Calculated properties

Compound, Symmetry, Functional, Atomic volume [Å³/atom]
NiHf₂Si₂, No. 71, r²SCAN, 15.4